First-principles data

| Formula | System | Functional | Remark | Result |
|---|---|---|---|---|
| CH2C(CH)O/RuAl(110) with mixed Al/Ru termination | - | rev-vdW-DF2 | this method missed its lab check | formation energy relative to CH4(g), H2O(g) and H2(g) 2.58 eV |
| CHCCHO adsorbed on Rh(100) | - | detailed balance with unit sticking on RPBE//rev-vdW-DF2 | the same calculation in rev-vdW-DF2 missed its lab check on binding energies | log10 of the rate constant for desorption in s⁻¹ at 200 °C -8.8; log10 of the rate constant for desorption in s⁻¹ at 300 °C -3.9; log10 of the rate constant for desorption in s⁻¹ at 400 °C -0.5 |
| amorphous Ga-Zn oxide (Ga:Zn = 1:1) | H atom (of a hydroxyl; nearest O at 0.996 and 1.59 Å; its O has Ga at 1.83 Å (which has 4 O), Zn at 1.95 Å (4 O)) at interstitial H (charge -1; as a hydroxyl; nearest metals Ga at 2.4 Å, Zn at 2.5 Å, Zn at 2.5 Å, Ga at 2.8 Å and Ga at 3.0 Å) | r²SCAN | such values missed their lab check, which had only other elements; a learned potential made the glass; metals trap two of the electrons | C_Q(²H) 0.196 MHz; EFG tensor asymmetry 0.15 |
| H_i in the interfacial region of SiO2 on Si(001) | 1.2 Å deep in the Si from interface 1, bonds to 2 Si at charge +1 vs. 1 Si at charge -1 | HSE06 | one site in one model; this method missed its lab check | 29Si isotropic hyperfine interaction at the main spin-bearing atom, charge state 0 -193.9 MHz |
| hydroxylated monoclinic HfO2(-111), with 2.3 terminal OH and 2.3 bridging OH per nm² | reaction O-H* + MgCp2 → O-Mg(C5H5)* + CpH (first ligand exchange), 1.31 nm² surface cell | r²SCAN+rVV10 | other bonds change too | change in zero-point energy from the separated reactants to the transition state -0.12 eV; ZPE contribution to ΔE_rxn (separated products relative to separated reactants) -0.01 eV |
| clean InN(10-10) | reaction PH3(g) → PH2* + H* (dissociative adsorption; PH2 goes to the N atom and H to the In atom) at two bonded surface atoms (bare In and bare N), 1.61 nm² cell | r²SCAN+rVV10 | - | Bader charge of reacting In (TS) 1.28 e; Bader charge of reacting N (TS) -1.84 e; Bader charge of reacting P (TS) 2.11 e; Bader charge of reacting H (TS) -0.35 e |
| amorphous In-Ga-Zn-O (In:Ga:Zn = 1:3:6) | Zn atom (with a share of the trapped electrons; neighbours O at 1.94, 1.95 and 2.01 Å; nearest metal In at 2.56 Å; 3.58 Å from the defect) at interstitial H (charge -1; as a hydroxyl; nearest metals Zn at 2.3 Å, Zn at 2.4 Å, Ga at 2.6 Å, Zn at 2.6 Å and In at 3.0 Å) | r²SCAN | such values missed their lab check; a learned potential made the glass; metals trap two of the electrons, and in HSE06 such forms are almost never as stable as charge +1; includes a lasting rearrangement of the glass | zinc-67 quadrupolar coupling C_Q 13.5 MHz; EFG tensor asymmetry 0.39 |
| amorphous In-Zn oxide (In:Zn = 5:1) | O atom (bonded to 2 In and 1 Zn; to 3 In and 1 Zn without the defect; 3.14 Å from the defect) at interstitial H (charge -1; as a hydroxyl; nearest metals In at 2.4 Å, Zn at 2.5 Å, In at 2.7 Å, In at 2.9 Å and In at 2.9 Å) | LAK on r²SCAN geometries | such values missed their lab check; a learned potential made the glass; it may ionize in a larger cell; metals trap two of the electrons, and in HSE06 such forms are almost never as stable as charge +1 | oxygen-17 quadrupolar coupling C_Q 3.22 MHz |
| adsorbate-free GaSb(110) | etch step *SbH + HF(g) → F (on 1 Ga) + *SbH-H (HF splitting its H-F bond; once the site has reacted with 1 HF), 1.58 nm² supercell | r²SCAN+rVV10 | its k-points omit Γ, so the gap may be too wide | vacuum-referenced highest occupied eigenvalue of the slab prior to the step -5.33 eV; vacuum-referenced lowest unoccupied eigenvalue of the slab prior to the step -4.00 eV |
| a bilayer of GaSe-type Ga2SSe (S-Ga-Ga-Se from the bottom) midway between AbbA BccB and AbbA CaaC stacking | sites lettered from the bottom, anions in capitals | rev-vdW-DF2 in Quantum ESPRESSO on VASP's geometries | not checked against measurements; sensitive to the choice of valence shells | energy difference ΔE from the AbbA BccB stacking order 14.36 meV per unit cell |
| solid Cr(tBu-amd)2(C4H6N3) (C4H6N3 has SMILES Cc1n[n-]c(C)n1) | 2 formula units per primitive cell of the C2/c molecular crystal | r²SCAN+rVV10//rev-vdW-DF2 | the same calculation in rev-vdW-DF2 missed its lab check on differences between like compounds; melting and decomposition are ignored | vapour pressure at 25 °C expressed as log₁₀(p/Pa) -7.5; vapour pressure at 150 °C expressed as log₁₀(p/Pa) 0.2; vapour pressure at 200 °C expressed as log₁₀(p/Pa) 2.1; vapour pressure at 250 °C expressed as log₁₀(p/Pa) 3.6; temperature giving 1 Torr saturation vapor pressure over the solid 475 K |
| initially bare anatase TiO2(001), after adsorbing 1.6 HF per nm² | 1.28 nm² cell | r²SCAN+rVV10 | a rebuilt layer, which a real surface needn't reach; the starting surface has a lower form | mean net atomic charge (Bader) before modification, surface Ti that gains 1 added F neighbours 2.29 e; final-state mean Bader charge of surface titanium bonded to 1 added F 2.34 e; starting mean length of the surviving Ti–O back bonds at surface Ti to which 1 added F will be bonded 1.884 Å; mean bond distance from surface Ti carrying 1 added F to its back-bonded O neighbours, intact bonds, after modification 1.910 Å |